First-principles data

Calculations on trigonal GaZn$_2$Sc$_3$(11$\bar{2}$0) surface [P$\bar{3}$m1] (7.0 Å thick) with PBEsol yield a specific surface energy of 1.44 J/m^2.